Simulation summary

Within r2SCAN+rVV10, tetragonal hafnium selenide Hf₃Se₂ (space group I4/mmm) is found to have a ρ of 10.91 g/cm³, an E_hull (compound itself excluded from the hull) of 39 meV atom⁻¹, a cohesive energy per atom of 6.18 eV/atom and a D(EF) of 0.30 per eV per atom. ZnInAlSe4 (space group I-4) was studied in r2SCAN+rVV10, where its ρ equals 4.87 g/cm³, its E_hull (compound itself excluded from the hull) equals -1 meV atom⁻¹ and its cohesive energy per atom equals 3.55 eV/atom. monoclinic MnBO₃ (space group C2/c) was studied in r2SCAN+U, where its ρ equals 4.13 g/cm³ and its E_hull (compound itself excluded from the hull) equals -2 meV atom⁻¹. cubic cyanogen (space group Pa-3) was studied in r2SCAN+rVV10, where its ρ equals 1.29 g/cm³, its E_hull (compound itself excluded from the hull) equals 754 meV atom⁻¹ and its cohesive energy per atom equals 5.52 eV/atom. Within r2SCAN+rVV10, monoclinic In₃₁OsTe₁₆S₃₂ (space group Cm) is found to have a ρ of 4.61 g/cm³, an E_hull (compound itself excluded from the hull) of 75 meV atom⁻¹ and a cohesive energy per atom of 3.44 eV/atom. orthorhombic ordered Mg₀.₂Hg₀.₈Te (space group Cmc2₁) was studied in r2SCAN+rVV10, where its ρ equals 7.05 g/cm³, its E_hull (compound itself excluded from the hull) equals 14 meV atom⁻¹ and its cohesive energy per atom equals 2.05 eV/atom. cubic Au₂HfAl intermetallic (space group Fm-3m) was studied in DFT (r2SCAN), where its ρ equals 14.02 g/cm³, its E_hull (compound itself excluded from the hull) equals 51 meV atom⁻¹, its cohesive energy per atom equals 4.72 eV/atom and its D(EF) equals 0.26 per eV per atom. orthorhombic Sm₃SbO₇ (space group Cmcm) was studied in DFT (r2SCAN), where its ρ equals 7.34 g/cm³ and its E_hull (compound itself excluded from the hull) equals -66 meV atom⁻¹. Measurements on SnO2 (P42/mnm) find a density of 6.95 g/cm³ (298 K) and a cohesive energy of 4.77 eV per atom (rutile). rutile tin dioxide was studied in DFT (r2SCAN), where its ρ equals 6.90 g/cm³ and its cohesive energy per atom equals 4.85 eV/atom. In the lab, Ca2Nb2O7 (phase not stated) shows a density of 4.39 g/cm³. Within DFT (r2SCAN), monoclinic calcium pyroniobate (space group P2₁/c) is found to have a ρ of 3.57 g/cm³, an E_hull (compound itself excluded from the hull) of 114 meV atom⁻¹ and a cohesive energy per atom of 6.44 eV/atom. Within r2SCAN+rVV10, CuCd2AlSe4 (space group I-4) is found to have a ρ of 5.33 g/cm³, an E_hull (compound itself excluded from the hull) of 2 meV atom⁻¹ and a cohesive energy per atom of 3.40 eV/atom. Experimentally, Cu2ZnSiS4 (Pmn21) has a density of 3.964 g/cm³ (orthorhombic, calculated from X-ray cell). Within DFT (r2SCAN), wurtz-stannite copper zinc silicon sulfide is found to have a ρ of 4.04 g/cm³, an E_hull (compound itself excluded from the hull) of -15 meV atom⁻¹ and a cohesive energy per atom of 3.90 eV/atom.